First-principles data

Crystal; Symmetry; Case; Functional; Remark; Lattice thermal conductivity at 300 K (free paths limited by boundaries to 20 nm) [W/(m K)]; Lattice thermal conductivity at 300 K (free paths limited by boundaries to 100 nm) [W/(m K)]; Lattice thermal conductivity at 300 K (free paths limited by boundaries to 1000 nm) [W/(m K)]
3C-SiC; F-43m; Mn on C's site, charge +1, 2 unpaired electrons, Mn relaxed off the site, like an interstitial beside a vacancy, no free-carrier scattering, 1e20 defects/cm³; r2SCAN + T-matrix and Boltzmann transport; "this method missed its lab check on dopants that give free carriers; the defect's scattering is probably a little low; leaves out scattering by the defect's spin or reorientation; may not be converged in the phonon mesh"; 26.3; 50.6; 80.8